Simulation summary

crystal & case & theory & remark & result \\
\hline
Si on Ga's site with added H near the interface of Si3N4 on the polar faces of GaN & at a depth of 0.8 Å in GaN, measured from interface 1 between its Ga face (0001) and Si3N4 & DFT-r2SCAN & one site in one model; its depth differs with its charge; not checked against measurements & H BE w.r.t. isolated atom (Fermi level at GaN VB maximum, positive = bound) 4.22 eV; energy cost of removing the bound H as a free atom with EF at mid-gap of GaN 3.04 eV \\
bare WC(0001), ending in W & ordered monolayer of the carboxylic acid C5H10O2 (R-COOH → RCOO* + ½ H2, R = butyl), 3.9 molecules/nm², 2 per cell & rev-vdW-DF2 & not checked against measurements & bare-surface work function Φ0 5.12 eV \\
the reaction H2* → 2 H* on Ru(0001) precovered with 2.5 (MeCp) per nm² & 1.59 nm² cell & r²SCAN+rVV10//rev-vdW-DF2 & the same calculation in rev-vdW-DF2 missed its lab check on clean surfaces' barriers; an adsorbed state may be short-lived & activation energy from the adsorbed reactant 0.00 eV \\
LiF(100) & reaction Li(SCH3)* → Li vacancy + Li(SCH3)(g) at a top Li atom (originally bonded to 5 F), 1.18 nm² cell & rev-vdW-DF2//r²SCAN+rVV10 & not checked against measurements & desorption energy (E_des) of the etch product 3.07 eV \\
wurtzite AlN & hafnium dopant on an aluminum site complexed with a nitrogen monovacancy, q = -2 & DFT-r2SCAN & the vacancy's electrons may be shared out unevenly & N Bader charge averaged over 2 atoms located 3.3 Å from the center of the defect -2.42 e; N Bader charge averaged over 2 atoms located 3.4 Å from the center of the defect -2.43 e; N Bader charge averaged over 2 atoms located 3.6 Å from the center of the defect -2.42 e; N Bader charge averaged over 2 atoms located 3.8 Å from the center of the defect -2.40 e \\
dissociation of adsorbed cyclo[C(CH3)(SiH)CHCHCHCH] into adsorbed cyclo[C(CH3)(Si)CHCHCHCH] and adsorbed H on the Si-terminated ZrSi2(021) slab (axis convention c < a < b) & - & rev-vdW-DF2 & - & Si-H bond length in the transition state (breaking bond) 2.09 Å; absolute value of the transition-state imaginary frequency, frozen slab 741 cm⁻¹; q_ads(TS), net Bader charge -0.43 e; ZPE difference between transition state and initial state -0.07 eV \\
(110) surface of germanium with one H atop every top-layer Ge atom & etch step (*Ge)(*GeH)2GeI + I(g) → (*GeH)2GeI2 + *Ge• (I• breaking the Ge-Ge back bond), surface unit cell of 1.36 nm² & RPBE//r²SCAN+rVV10 & not checked against measurements; without the halogen atom's spin-orbit coupling & binding energy of the reactant on the surface before reaction (negative if bound) -0.32 eV; reaction energy relative to the separated reactants -0.30 eV \\
amorphous form of Ga2O3 & Ga atom (bonded to 4 O; 3.45 Å from the defect) at an O vacancy with one H 2.5 Å away (charge -1; as H on metal; the missing O was bonded to 3 Ga; the metals nearest to the vacant site are Ga at 1.1 Å, Ga at 1.6 Å, Ga at 2.5 Å, Ga at 3.1 Å and Ga at 3.4 Å) & LAK on r²SCAN geometries & such values missed their lab check; a learned potential made the glass; metals trap two of the electrons & ⁷¹Ga quadrupole coupling C_Q (eQV_zz/h) 26.4 MHz \\
aqueous [Pt(C2H8N2)(OH)4] complex & octahedral, singlet, ligand bound by 2 amine N; ligand, in any protonation state: ethylenediamine & B3LYP-D4/C-PCM with no outer waters & - & harmonic frequency of the highest-energy normal mode 3773 cm⁻¹ \\
the gas-phase oxidative addition Pt(CH3)2(CO)2 + GeH4 → PtH(GeH3)(CH3)2(CO)2 & - & transition-state theory with Eckart tunneling on ωB97M-V//ωB97X-D3(BJ) & this method missed its lab check on rates; may be far slower at low pressure & log10 k at 100 °C (high-pressure limit, k in cm³ molecule⁻¹ s⁻¹) -25.9; log10 k at 200 °C (high-pressure limit, k in cm³ molecule⁻¹ s⁻¹) -23.3; log10 k at 300 °C (high-pressure limit, k in cm³ molecule⁻¹ s⁻¹) -21.6; log10 k at 400 °C (high-pressure limit, k in cm³ molecule⁻¹ s⁻¹) -20.4 \\
gas-phase ligand exchange PtH(MeCp)(CH3)2 + AlH3 → PtH2(MeCp)(CH3) + AlH2(CH3) & - & ωB97M-V//ωB97X-D3(BJ) & not checked against measurements & ΔHTS (298 K, singlet, step 2 of 2, vs. separated reactants) -21.1 kJ mol⁻¹ \\
W(CH3)6* + H* → W(CH3)5* + CH4* on Si-terminated tetragonal WSi2(112) at a precoverage of 7.2 H/nm² & 1.24 nm² surface supercell & harmonic transition-state theory on rev-vdW-DF2 & this method missed its lab check on clean surfaces' barriers; the layer rearranges into a higher form than its reference, and a lower one may exist; may be too fast, as any rise to the separated fragments isn't counted & log10 of the forward rate coefficient in s⁻¹ per surface site at 200 °C, for unit coverages of the reactants 7.7; log10 of the forward rate coefficient in s⁻¹ per surface site at 300 °C, for unit coverages of the reactants 8.5; log10 of the forward rate coefficient in s⁻¹ per surface site at 400 °C, for unit coverages of the reactants 9.1 \\
adsorbate-free Cu (111) facet & C atom (bonded to O and Co; one of 2 alike) of intact adsorbed dicobalt hexacarbonyl tert-butylacetylene, coverage 0.67 × 10¹⁴ cm⁻² & r²SCAN ΔSCF on r²SCAN+rVV10 geometries & not checked against measurements; partly dissociated, with a bond stretched by over 18% & core-level C 1s binding-energy shift (relative to C bonded to O and Co in gaseous CCTBA, a mean over 6 such atoms, after adding the adsorbate-free surface's work function) -2.24 eV; initial-state part of the C 1s shift (relative to C bonded to O and Co in gaseous CCTBA, a mean over 6 such atoms, after adding the adsorbate-free surface's work function) -0.04 eV; final-state (screening) part of the C 1s shift (relative to C bonded to O and Co in gaseous CCTBA, a mean over 6 such atoms, after adding the adsorbate-free surface's work function) -2.20 eV \\
oxygen vacancy near the a-ZrO2/a-SiO2 interface & site with 1 Si and 2 Zr neighbors in amorphous ZrO2, 0.6 Å away from interface 2 & TASK & one site in one model; a metastable level in HSE06; a nearby site is lower; a lower state of another sort isn't counted; includes a wider rearrangement of the stack; the same calculation in HSE06 missed its lab check & (+1/0) charge transition level above the a-ZrO2 VBM 2.29 eV \\
[CH3][N]1[SiH]2[N]([CH3])[C]12[CH3] adsorbed on Ni(111) & - & detailed balance with unit sticking on optB88-vdW//rev-vdW-DF2 & the same calculation in rev-vdW-DF2 missed its lab check on binding energies; some starts fell apart, so it may be short-lived & log10 k_des (s⁻¹) at 200 °C -19.2; log10 k_des (s⁻¹) at 300 °C -12.8; log10 k_des (s⁻¹) at 400 °C -8.3 \\
amorphous indium gallium zinc oxide with an atomic ratio of In:Ga:Zn = 2:3:1 & Zn atom (bonded to 4 O; 3.27 Å from the defect) at an O vacancy (charge +2; the missing O was bonded to 2 In and 1 Ga; nearest metals In at 2.1 Å, In at 2.4 Å, Ga at 2.8 Å, Ga at 3.1 Å and Zn at 3.3 Å) & DFT-r2SCAN & not checked against measurements; a learned potential made the glass; includes a lasting rearrangement of the glass; without the cell's charged background, about 0.2 eV higher per unit of positive charge; with the core hole its sign may differ & initial-state Zn 1s core-level binding energy shift relative to the Zn average in the defect-free film -0.15 eV; Zn 1s BE shift (initial state only, same atom, defective minus pristine) -0.14 eV \\